{"compound": "ZnGaPS", "space_group": "R3m", "system": "neutral missing gallium atom (VGa), 28 atoms per supercell, pure elements as reference", "method": "DFT-PBEsol", "remark": "doubtful", "formation energy [eV]": 4.5}
{"compound": "Ga₂AlP₃", "space_group": "P3m1", "system": "neutral fluorine at an interstitial site (Fᵢ), 24 atoms per supercell, pure elements as reference", "method": "SevenNet-l3i5 (machine-learned potential)", "formation energy [eV]": -2.3}
{"compound": "ZrTiInC", "space_group": "P-6m2", "system": "neutral N interstitial, 32-atom cell, from the pure elements", "method": "DFT-PBEsol", "formation energy [eV]": -0.2}
{"compound": "phenacite-type germanium nitride", "system": "neutral germanium interstitial (Geᵢ), 28-atom supercell, Ge-rich conditions", "method": "RPBE", "remark": "doubtful: it includes the strain energy of another functional's geometry", "formation energy [eV]": 5.2}
{"compound": "ordered In₀.₆Al₀.₄P", "space_group": "Cm", "system": "neutral missing aluminum atom (VAl) (site 1 of 2), 30 atoms per supercell, pure elements as reference", "method": "SevenNet-0 (machine-learned potential)", "formation energy [eV]": 3.6}
{"compound": "RuPdZnPb", "space_group": "P4mm", "system": "neutral antisite palladium on the zinc sublattice (PdZn), 32 atoms per supercell, pure elements as reference", "method": "PET-OMat-S (machine-learned potential)", "formation energy [eV]": 0.6}
{"compound": "SrPtSb", "space_group": "P6̄m2", "system": "neutral antisite antimony on the platinum sublattice (SbPt), biaxial ε∥ = +0.75%, (0001) plane in the ordered lattice's basis, cell size 24 atoms, μi at pure-element values", "method": "PET-MAD-S 1.6 (machine-learned potential)", "formation energy [eV]": 1.4}
{"compound": "Al₂Cu", "space_group": "P3̄m1", "system": "neutral missing aluminum atom (VAl), 27-atom supercell, Cu-rich conditions", "method": "DFT (LDA)", "remark": "doubtful: it includes the strain energy of another functional's geometry", "formation energy [eV]": 1.3}
{"compound": "BiSbTe₃", "space_group": "R3m", "system": "neutral antisite antimony on the bismuth sublattice (SbBi), 35 atoms per supercell, pure elements as reference", "method": "PET-OMat-S+D3(BJ) (machine-learned potential)", "formation energy [eV]": 0.2}
{"compound": "wurtzite GaAs", "space_group": "P63mc", "system": "neutral Ga interstitial, 36-atom cell, As-rich", "method": "DFT-PBEsol", "formation energy [eV]": 2.6}
{"compound": "Cd₃ZnTe₂Se₂", "space_group": "Cmm2", "system": "neutral missing cadmium atom (VCd) (site 1 of 2), 32 atoms per supercell, pure elements as reference", "method": "DFT-PBE", "formation energy [eV]": 2.7}
{"compound": "monoclinic HfO2", "space_group": "P21/c", "system": "neutral Hf vacancy, 24-atom cell, O-rich", "method": "DFT (r2SCAN)", "remark": "doubtful: it includes the strain energy of another functional's geometry", "formation energy [eV]": 7.0}